DFT results

Compound, Symmetry, Method, Remark, Mixing energy relative to SrPdIn4 and SrPdGa4 in the Cmcm structure [meV per atom]
SrPdInGa3, Cmcm, PET-OMat-S (machine-learned potential), doubtful: the cell and its end members may not have kept one structure, 9.399